First-principles data

According to r2SCAN+rVV10, tricarbonyl(cycloheptatriene)molybdenum adsorbed on a full inhibitor layer of pyridine (bound by pyridine → C5H4N* + ½ H2; 4.7 per nm²), less one molecule per cell, on pristine W(110) (1.48 nm² supercell) has a shortest distance from the molecule's H to an inhibitor's H of 2.10 Å, a height of the precursor's Mo above the undisturbed layer's top heavy atom of 2.1 Å and a net Bader charge of the adsorbed molecule of -0.05 e.